Simulation summary

With PET-OMAD-S+D3(BJ) (machine-learned potential), we obtain for CdZnS<sub>2</sub> [P-4m2] (+1.2% biaxial strain in the (001) plane) a volume of 21 Å³ per atom.
Calculations on KAsS<sub>2</sub> [R-3m] with PBEsol yield an electron effective mass of 0.22 m_0.
When unstrained GaAs (F-43m) is measured, the hole mass is 0.48 m_e (density-of-states). Calculations on ZB GaAs (+3% uniaxial strain along [001]) with PBE (remark: doubtful: the gap is so narrow that the bands may be inverted) yield a m<sub>h</sub>* (harmonic average over directions) of 0.038 m_0.
Calculations on cubic AlP (+1.5% shear strain between [001] and [110]) with PET-MAD-S 1.6+D3(BJ) (machine-learned potential) yield an energy relative to the unstrained structure of 0.969 meV per atom and a stress in shear of 0.993 GPa.